First-principles data

PBEsol, quasi-harmonic to first order run on P3Pd2Pt2Sr2 in I-4m2, tetragonal finished: average linear thermal expansion coefficient from 300 to 1000 K calculated with PBEsol = 10.3 10⁻⁶/K, PBEsol coefficient of linear thermal expansion (CLTE) at 300 K, averaged over the three axes = 9.7 10⁻⁶/K, Grüneisen γ (PBEsol, 300 K) = 1.67